Calculated properties

Si-N bond breaking by aqueous NH4⁺/HF2⁻ etchant in the Si nitride model cluster Si(NH2)2(OH)-N(SiH3)2, associative mechanism, not the lowest pathway located, 3 additional explicit waters, preformed etchant complex at 1 mol/L by r²SCAN-D4/SMD//B3LYP-D4 (remark: this method missed its lab check; ωB97M-V's Si-N barriers are far below those from measured etch rates) => Gibbs free energy barrier at 25 °C (largest rise from the reactants or any preceding minimum) 85.9 kJ mol⁻¹
aqueous-phase oxidative attack of H2O2 on the Ge–Ge bond of a Ge(GeH3)2(OH)-GeH3 cluster representing germanium, 3 additional explicit waters, etchant concentration 1 mol L⁻¹, via a stepwise oxidation mechanism, not the lowest route located by LC-ωPBE-D3(BJ)/SMD//B3LYP-D4 (remark: this method missed its lab check; ωB97M-V's barriers for Ge and SiGe are far above those from measured etch rates) => Gibbs free energy barrier at 25 °C (largest rise from the reactants or any preceding minimum) 196.3 kJ mol⁻¹